Calculated properties

When La3Ga5GeO14 (P3) is calculated with r2SCAN, for one domain at 0 K, the unsigned longitudinal piezoelectric modulus d in the c direction is 0.1 pC/N. We ran r2SCAN, for one domain at 0 K on Al2GeS (I-42d) and found that its unsigned longitudinal piezoelectric modulus d in the c direction is 0.0 pC/N.